Computed values

## C17H18FeO (P1, #1)
r2SCAN+rVV10 shifted to the HSE06 gap results
energy at which direct absorption first reaches 1 per micrometre: 3.40 eV
calculated excess of the optical onset over the energy gap: 0.04 eV
energy at which direct absorption first reaches 10 per micrometre: 5.13 eV
α_dir(589 nm): 0.00 per μm
η_max of an ideal 0.5 μm thick solar cell (direct transitions only): 0.8 %

## TbCu2Si2 (I4/mmm, #139)
DFT (r2SCAN) results
unscreened plasma frequency: 5.13 eV
rms Fermi velocity ⟨v_F²⟩^(1/2): 8.21 ×10⁵ m/s
product of resistivity and mean free path: 15.8 ×10⁻¹⁶ Ω m²
plasma frequency along the direction where it is lowest: 5.12 eV
maximum plasma energy ħω_p: 5.14 eV
electrical resistivity times electron mean free path (ρ·λ) for transport along the best axis: 14.0 ×10⁻¹⁶ Ω m²